LAK on r2SCAN geometries predicts that a Ga atom (bonded to 4 O; 3.94 Å from the defect) at an O vacancy holding one H (charge +1; as H on metal; the missing O was bonded to 2 In and 1 Zn; nearest metals In at 2.1 Å, In at 2.1 Å, Zn at 2.7 Å, Zn at 3.6 Å and Zn at 3.6 Å) in reduced-density amorphous InGaZnO4 (ρ = 5.53 g cm⁻³) (remark: such values missed their lab check; a learned potential made the glass) has a ⁷¹Ga quadrupole coupling C_Q (eQV_zz/h) of -24.0 MHz.